First-principles data

SrPd4Al8 (I4/mmm) | anisotropic Eliashberg theory in r2SCAN | anisotropic Eliashberg T<sub>c</sub> (r2SCAN, with any spin-orbit correction) 0.0 K